Simulation summary

CoCuAl2 (P4/mmm), (110) surface, 6.1 Å film by DFT-LDA (remark: doubtful) -> net spin moment 0.00 μB per atom
Al2GeSiO7 (Cm), (0 1 0)-oriented surface, 11.8 Å thick film by PBE0@PBE -> electron affinity χ 3.23 eV